DFT results

- Ti2Te2O5F5 in P2_1/m: r2SCAN+U+rVV10 computed band gap 1.0 eV
- CdPtSbO6 in P-31c, Mössbauer signal from 121Sb nuclei: r2SCAN isomer shift against InSb (Sb) 6.71 mm/s, quadrupole coupling (Sb) -3.37 mm/s, field gradient Vzz (Sb) 7.69 ×10²¹ V/m², field gradient's asymmetry (Sb) 0.00